crystal & case & functional & remark & result \\
\hline
amorphous Ga-Zn oxide (Ga:Zn = 1:1) & O atom (of a hydroxyl; neighbours Zn at 1.99 Å (which has 4 O), Zn at 2.01 Å (4 O), Zn at 2.04 Å (4 O); H at 1.028 Å; 1.03 Å from the defect) at interstitial H (charge -1; as a hydroxyl; nearest metals Zn at 2.2 Å, Zn at 2.3 Å, Zn at 2.4 Å, Zn at 2.5 Å and Zn at 2.8 Å) & r2SCAN ΔSCF & a learned potential made the glass; metals trap two of the electrons; includes a lasting rearrangement of the glass; without the cell's charged background, about 0.2 eV higher per unit of positive charge & core-electron binding energy shift ΔCEBE of O 1s from the O mean in the defect-free film 1.24 eV \\
bare GaAs(110) & O atom (bonded to H and O) of intact adsorbed H2O2, coverage 0.74 per nm² & r2SCAN ΔSCF on r2SCAN+rVV10 geometries & not checked against measurements; at best metastable, as a reacted form is lower; less sure, as electrons probably drifted into a level that the hole pulls down & O 1s binding energy shift relative to the O atom bonded to H and O in gas-phase H$_2$O$_2$ -3.15 eV; screening part of the O 1s BE shift vs. the O with H and O neighbors in gaseous H$_2$O$_2$ -3.90 eV \\
InGaZnO$_4$ (amorphous, 6.9 surface OH per nm²) & O atom (in Cl2HOTi; bonded to H and Ti, and to Ga of the surface) of the adsorbed product of the step O-TiCl3* + H2O → O-TiCl2(OH)* + HCl (earlier: TiCl4 binds at O-H and loses Cl as HCl), coverage 0.86 per nm² & HSE06 ΔSCF on r2SCAN+rVV10 geometries & not checked against measurements; one small patch, and a learned potential made the glass; the surface is metastable, as it has a lower form; the product may have lower forms & ΔBE(O 1s) vs. gas-phase H$_2$O (reference O bonded to 2 H) -2.54 eV \\
amorphous In-Zn oxide (In:Zn = 1:2) & O atom (of those within 4 Å) whose 1s level changes most at an O vacancy holding one H (charge -1; with two electrons trapped on metals) & LAK ΔSCF on r2SCAN geometries & not checked against measurements; a learned potential made the glass; without the cell's charged background, about 0.2 eV higher per unit of positive charge; most sites may ionize in a larger cell; some sites include a lasting rearrangement of the glass; most sites are probably less stable than at charge +1 & O 1s XPS binding-energy shift from the element's average in the defect-free film (mean over the 3 sites 4-fold coordinated by Zn) -0.15 eV \\